DFT results

Calculations on HfSn3O8 in Pmmm, #47 with r2SCAN meta-GGA yield a bulk modulus K of 214 GPa.